Sr2CoReO6 (space group I4/m) was studied in r²SCAN, where its magnetization M equals 0.00 μB/atom.